Simulation summary

Within r2SCAN meta-GGA, Hf3Ge2P (space group Immm) is found to have a N(E_F) including spin-orbit coupling of 0.34 per eV per atom. Li2InSn (space group Pmmn) was studied in r2SCAN meta-GGA, where its real part of the dielectric function at 633 nm equals -12 and its imaginary part of the dielectric function at 633 nm equals 20.